crystal & space group & method & result \\
\hline
Hf3SSe4Te & P3m1 & r2SCAN+D3(BJ) & frequency of the lowest Γ-point optical mode (negative values denote imaginary frequencies) 17.36 cm-1 \\
BaAlIn2Ge (barium aluminum indium germanide) & Imm2 & DFT-r2SCAN & formation energy -0.36 eV atom⁻¹ \\